First-principles data

[HISS] CdSn2I6 in C2/m, -0.5% uniaxial strain along [100]: computed lowest direct bandgap = 2.752 eV
[DFT-HSE06] AgCuAl2Se4 in I-42m: computed lowest direct bandgap = 1.784 eV, harmonic mean of the directional hole effective masses = 0.424 m₀
[AM05] CdMg4SeTe4 in I4/mmm, at 4 GPa: computed lowest direct bandgap = 0.380 eV
[DFT-HSE06] MgHgZn2Se4 in I-42m: computed lowest direct bandgap = 1.930 eV
[DFT-HSE06] Pb2SnBr6 in R-3m, at 3 GPa: computed lowest direct bandgap = 2.720 eV
[DFT-HSE06] BeHgZnSe3 in Imm2: computed lowest direct bandgap = 1.660 eV
[AK13] Ruddlesden–Popper K2SrTa2O7, at 6 GPa: computed lowest direct bandgap = 3.076 eV
[DFT-HSE06] GaAsS4 in I-4, on the lattice of InAsS4: computed lowest direct bandgap = 3.286 eV